Simulation summary

With r²SCAN, we obtain for trigonal CaLaNi2Ge2 [P-3m1] (remark: the magnetic order is undecided) a largest site-resolved magnetic moment of 0.19 μB, a spontaneous magnetization of 0.00 T, an unsigned degree of spin polarisation at EF of 0.00 % and an E(lowest non-FM order) − E(FM) of -1 meV per magnetic atom.
With r²SCAN, we obtain for trigonal KIr2O6 [P-31m] (remark: the magnetic order is undecided) a largest site-resolved magnetic moment of 0.19 μB, a spontaneous magnetization of 0.00 T, an unsigned degree of spin polarisation at EF of 0.00 % and an E(lowest non-FM order) − E(FM) of -1 meV per magnetic atom.
With r²SCAN, we obtain for cubic perovskite SrVO3 a largest site-resolved magnetic moment of 0.82 μB, a spontaneous magnetization of 0.21 T and an E(lowest non-FM order) − E(FM) of 4 meV per magnetic atom.
With r²SCAN, we obtain for trigonal ZrTi2Co3 [P-3m1] a largest site-resolved magnetic moment of 1.45 μB, a spontaneous magnetization of 0.37 T, an unsigned degree of spin polarisation at EF of 59 % and an E(lowest non-FM order) − E(FM) of 23 meV per magnetic atom.